GaCuAgBS4 [Pc], (110) slab by r2SCAN+rVV10 (remark: may be polar) → surface energy γ 0.6 J/m²
Rh3Sr2 [Cmce], (010) slab by r²SCAN → surface energy γ 0.8 J/m²
Al3CdAg4 [P3m1], (0001) slab by r²SCAN → surface energy γ 0.6 J/m²
Sc3C2 [C2/m], (30-1) slab by r²SCAN → surface energy γ 1.2 J/m²
Ga2Be4Th5Si5 [P-6m2], (0001) slab by r²SCAN → surface energy γ 0.5 J/m²
Mn2Ni4InGa [P4/mmm], (113) surface by r²SCAN → surface energy γ 1.7 J/m²
Be2GeSiP4 [I-42m], (110) surface by r2SCAN+rVV10 (remark: may be polar) → surface energy γ 1.5 J/m²
YBaO2 [R-3m], (10-11) slab by r2SCAN+rVV10 → surface energy γ 0.9 J/m²